formula  method  ΔE vs. initial structure [eV]
Si: the Si(001) surface with 3 Ge and 2 H added, and 1 Si removed, structure fd6be2  DFT-r2SCAN  0.03